r2SCAN+rVV10 gives Sr adatom on freestanding h-BN monolayer with one missing hexagonal ring (six atoms) (in its adsorbed configuration) a Bader charge on the Sr atom of 1.57 e, a μ_Sr (Hirshfeld) of 0.00 μ_B, a net spin moment of 0 μ_B, a shortest strontium–nitrogen distance of 2.58 Å and a shortest strontium–boron distance of 2.88 Å. r²SCAN gives one excess Sr atom in methyl-terminated silicate glass (SiCOH) having 2 methyl groups per 3 Si atoms (in the 0 charge state, mean over the most stable site of each cell) (remark: the glass is a bond-switching model) a Bader charge on the Sr atom of 1.65 e and a net spin moment of 0 μ_B. r²SCAN predicts that an extra Sr atom in OSG (SiCOH) with a methyl group on every Si (in the 0 charge state, mean over the most stable site of each cell) (remark: the glass is a bond-switching model) has a Bader charge on the Sr atom of 1.67 e and a net spin moment of 0 μ_B. r2SCAN+rVV10 predicts that one Sr atom on free-standing graphene with a four-atom hole (one C and its three neighbours) (where it lands) has a Bader charge on the Sr atom of 1.59 e, a μ_Sr (Hirshfeld) of 0.00 μ_B, a net spin moment of 0 μ_B and a shortest strontium–carbon distance of 2.73 Å. r²SCAN predicts that an added Sr atom in a-InGaZnO4 (in the +2 charge state, mean over the most stable site of each cell) (remark: a learned potential made the glass) has a Bader charge on the Sr atom of 1.63 e and a net spin moment of 0 μ_B. r2SCAN+rVV10 predicts that Sr single atom + V_S(top) in free-standing 1H-MoS2 monolayer (binding site reached from above the sheet) has a Bader charge on the Sr atom of 1.51 e, a μ_Sr (Hirshfeld) of 0.12 μ_B, a net spin moment of 2 μ_B and a shortest strontium–molybdenum distance of 3.31 Å. r2SCAN+rVV10 gives single Sr adatom on a free-standing pristine 1T-HfSe2 monolayer (in its adsorbed configuration) a Bader charge on the Sr atom of 1.54 e and a shortest strontium–selenium distance of 2.84 Å. r²SCAN predicts that an excess Sr atom dissolved in fluorosilicate glass (SiOF) at 7% F (in the +1 charge state, mean over the most stable site of each cell) (remark: the glass is a bond-switching model) has a Bader charge on the Sr atom of 1.30 e and a net spin moment of 1 μ_B. r2SCAN+rVV10 predicts that Sr adatom on free-standing 1H-WS2 monolayer with a W monovacancy (in its adsorbed configuration) has a Bader charge on the Sr atom of 1.56 e, a μ_Sr (Hirshfeld) of 0.00 μ_B, a net spin moment of 0 μ_B and a shortest strontium–sulfur distance of 2.71 Å. r2SCAN on r2SCAN+rVV10 geometries predicts that a surface Sr atom (bonded to 12 O; 1.8 Å below the surface's top heavy atom; one of 8 alike) of bare tetragonal SrTiO3(001), TiO2-ended (remark: the real surface's full reconstruction is left out) has a ground-state partial charge on Sr from Bader analysis of 1.62 e and a Bader charge on Sr in the core-hole state, including the charge of the hole of 2.23 e. r²SCAN gives an interstitial Sr in OSG (SiCOH) (a quarter of bridging linkages CH2) (in the 0 charge state, mean over the most stable site of each cell) (remark: the glass is a bond-switching model) a Bader charge on the Sr atom of 1.63 e and a net spin moment of 0 μ_B.